DFT results

Task: estimate the SG4 result for Cd substituting for Ga (site 1 of 2) in Ag2Ga3Al6 in R-3m (1 in 12) (remark: doubtful: it includes the strain energy of another functional's geometry).
Answer: substitution energy 0.42 eV

Task: estimate the PET-OMAD-S (machine-learned potential) result for an As atom occupying a Te lattice site ($\mathrm{As_{Te}}$) in HfSnS$_2$Te$_2$ in Imma (on 1 of 8 sublattice sites).
Answer: substitution energy 0.98 eV